DFT results

Within hybrid DFT (HSE06), Mg_Si in diamond cubic Si (#227) (charge +1, spin 3/2, about Td symmetry, nucleus: Si with 3 Si at 2.33 Å and 1 Mg at 2.59 Å, 2.59 Å from the atom with the most spin, mean of 4 alike) is found to have a net spin on the atom (in its Voronoi cell) of 0.324 electrons, a net s spin on the atom (in its PAW sphere) of 0.009 electrons, a net p spin on the atom (in its PAW sphere) of 0.130 electrons and a net d spin on the atom (in its PAW sphere) of 0.003 electrons.